DFT results

Calculations on a substitutional Al impurity at the C site in rhombohedral MgK₂C₂O₆ (space group R3̄m, no. 166) (substituted fraction x = 1/8) with HSE06 yield an energy of substitution of 1.2 eV.
Calculations on a substitutional Si impurity at the Ir site in cubic Ir₂Ba (space group P4₃32, no. 212) (substituted fraction x = 1/16) with HSE06 yield an energy of substitution of -1.1 eV.
With r2SCAN, we obtain for a substitutional Fe impurity at the Ni site (12-fold site) in monoclinic Ni₇Ca₃B₂ (space group C2/m, no. 12) (substituted fraction x = 1/21) an energy of substitution of 1.0 eV.
Calculations on a substitutional B impurity at the Zn site (site 2 of 4) in orthorhombic Zn₄S₃Se (space group Pmc2₁, no. 26) (substituted fraction x = 1/16) with vdW-DF2 (remark: doubtful: it includes the strain energy of another functional's geometry) yield an energy of substitution of 3.7 eV.